Within r2SCAN+rVV10, the reaction [CH3S]* + MoO2Cl2 → Cl* + [CH3S]MoO2Cl at a full inhibitor layer of methanethiol (bound by MeSH → CH3S* + ½ H2; 7.8 per nm²), less one molecule per cell, on bare Mo(110) (1.54 nm² cell) (remark: not checked against measurements) is found to have an energy of the separated products relative to the separated reactants of 0.61 eV.
Within harmonic transition-state theory on rev-vdW-DF2, the surface reaction CHCCCHCHC_ads → CCHCHC_ads + CHC_ads over Ir(211) (remark: this method missed its lab check on barriers) is found to have a 200 °C forward rate constant, log10(k/s⁻¹) of 2.2, a 300 °C forward rate constant, log10(k/s⁻¹) of 4.1, a 400 °C forward rate constant, log10(k/s⁻¹) of 5.4 and a log10 kb (s⁻¹ per site, unit coverages) at 300 °C of -0.3.
Within LDA, P21/c ZrO2 with 12.5% of the cations replaced by Ti (on a (001) polar-phase template at 0% epitaxial strain, in its own energetically favored orientation, one Zr28Ti4O64 quasirandom configuration) (remark: not checked against measurements) is found to have a shortest axis of the pseudocubic unit cell of 4.971 angstrom, a middle pseudocubic lattice parameter of 5.186 angstrom and a maximum pseudocubic lattice parameter of 5.197 angstrom.
In on Sn's site beside a vacancy of S in free-standing monolayer 1T-SnS2 was studied in r2SCAN+rVV10 + spin-orbit coupling (remark: such values missed their lab check), where its transition level ε(+/0) measured from the VBM equals 1.39 eV, its transition level ε(+/0) measured down from the CBM equals 0.57 eV, its (+1/0) transition level referenced to vacuum equals -5.72 eV, its transition level ε(0/-) measured from the VBM equals 1.80 eV, its transition level ε(0/-) measured down from the CBM equals 0.16 eV and its (0/-1) transition level referenced to vacuum equals -5.31 eV.
The reaction Si-N + NH3 → Si-NH2 + H-N of one molecule with one Si-N bond in amorphous Hf2Si2O5N2 (at one 1.69 Å bond picked as typical, with the attacked Si bonded to 2 O and 2 N, and the leaving N to 3 Si at angles of 120° and 151° to the bond) was studied in PBE0-D3(BJ) on r2SCAN+rVV10 geometries (remark: barely checked against measurements; a learned potential made the glass; other bonds change too; probably about 0.2 eV too low, to judge by coupled cluster on molecules; the search is unsure in glasses with a metal; includes the molecule's move from another atom, where it may react more easily; the attacked bond doesn't fully break), where its activation energy relative to the molecule's lowest-energy state next to the bond equals 3.90 eV.
cyclohexene adsorbed on α-cristobalite SiO2(101) with 4.9 single silanols per nm² (molecular adsorption, coverage 0.61 nm⁻²) was studied in RPBE-D3//r2SCAN+rVV10 (remark: the same calculation in r2SCAN+rVV10 missed its lab check), where its adsorption energy, defined as E(adsorbate/surface) − E(surface) − E(free adsorbate) equals -0.59 eV.
SiFCH3 on Si-terminated tetragonal MoSi2(112) was studied in rev-vdW-DF2, where its net charge of the adsorbed species by Bader analysis equals 0.12 e, its ΔWF on adsorption, 1.24 nm² per adsorbate equals 0.01 eV and its top harmonic vibrational frequency of the adsorbed species equals 3020 1/cm.
Within PBEsol, the band of the umbrella of CH3 bonded to Si (3 modes per cell) at the reacting site after the step O-H* + SiMe3(NMe2) → O-SiMe3* + HNMe2 on hydroxylated m-HfO2(-111) with 2.3 terminal and 2.3 bridging OH groups per nm² (lateral cell size 1.3 nm²) (remark: not checked against measurements; the product may have lower forms; rough, from few k-points) is found to have a sum of the two in-plane components of the infrared intensity per cell of 110 km/mol.
Within r2SCAN+rVV10 with PBEsol's Born charges and ε∞, perovskite-structured SrTiO3 ((111) film clamped to the lattice of SrMoO3, space group Cc, pseudocubic axes a ≤ b ≤ c, single domain at 0 K and fixed strain) (remark: this method missed its lab check; functionals give different space groups; seems to include a switch that may be irreversible; the cell is polar, so this may be a frozen ferroelectric's response; omits the quantum motion that keeps real SrTiO3 non-polar) is found to have a through-thickness large-signal dielectric constant κ for a ±1 MV/cm field swing of 359, an induced OOP polarization at 1 MV/cm (dielectrically stiffer sense) of 25.27 μC/cm² and an out-of-plane Wst at 1 MV/cm (stiffer field polarity) of 11.58 J/cm³.
O at an interstitial site (O(i)) in Al5Mo (R-3c) was studied in r2SCAN (remark: not checked against measurements), where its formation energy relative to the most stable O site in the extreme Al-rich limit, where a native defect has zero formation energy equals 0.00 eV, its formation energy relative to the most stable O site in the extreme Mo-rich limit, where a native defect has zero formation energy equals 0.00 eV and its formation energy relative to the most stable O site, at the midpoint of the chemical potential range equals 0.00 eV.
Within optB88-vdW//rev-vdW-DF2, the CH3NCH/HfSi(210) adsorption system (Si-terminated surface, crystal axes chosen so that b < c < a) (remark: the same calculation in rev-vdW-DF2 missed its lab check) is found to have a formation energy relative to CH4(g), NH3(g) and H2(g) of 1.68 eV.
a free-standing (100) film of 6 cation layers cut from α-PbO2-type (Pbcn) TiO2 (indexed on a 4.5 × 5.5 × 4.9 Å cell, bare) was studied in r2SCAN+rVV10 (remark: not checked against measurements; these methods wrongly put other TiO2 phases below rutile), where its relative energy with respect to the bulk rutile phase (P42/mnm) equals 455.3 meV per cation and its energy of the bulk counterpart above bulk rutile (P42/mnm) equals -26.6 meV per cation.
The Zr-C pair (Zr on Cu's site and interstitial C) in Cu (Fm-3m) (108-site supercell) was studied in PBEsol on rescaled r2SCAN geometries (remark: not checked against measurements; only an order of magnitude, with no vibrational entropy), where its equilibrium log₁₀[c_pair/(c1 c2)] in dilute solution at 100 °C (c1 and c2 for unpaired atoms, all concentrations per host atom) equals 7.2 and its equilibrium log₁₀[c_pair/(c1 c2)] in dilute solution at 400 °C (c1 and c2 for unpaired atoms, all concentrations per host atom) equals 4.5.
A substitutional Bi impurity at the C site (Bi(C)) in 3C-CSi (F-43m) was studied in r2SCAN, where its nearest-neighbour Bi–Si distance, charge state +2 equals 2.35 angstrom, its Bi off-site displacement, q = +2 equals 0.03 angstrom, its nearest-neighbour Bi–Si distance, charge state +1 equals 2.35 angstrom and its Bi off-site displacement, q = +1 equals 0.00 angstrom.
Within transition-state theory on r2SCAN+rVV10, the reaction H* + H* → H2(g) (recombinative desorption) at neighbouring atoms of two dimers in one row (Si-H and Si-H) on otherwise clean Ge(001)-2×1, with its top layer of Si (2.56 nm² cell) (remark: this method missed its lab check on barriers; a bare dimer is flat rather than buckled in some state; a state with two lone dangling bonds may have a lower, spin-polarized form) is found to have a log10 k (k in s⁻¹) at 300 °C of -5.7, a log10 k (k in s⁻¹) at 400 °C of -2.7 and a log10 k (k in s⁻¹) at 500 °C of -0.6.
Within PBEsol, rock-salt MgO with 2 Ba for Mg in 16 formula units (one quasi-random cell, stress-free) (remark: not checked against measurements; the rock-salt cell is partly reconstructed) is found to have an energy relative to 0.875 rock-salt MgO + 0.125 rock-salt BaO of 377.0 meV per formula unit.